Calculated properties

Calculations on Al1 Hf1 Pd2 Sr1 (#119) with r²SCAN yield a volume of 22 Å³/atom.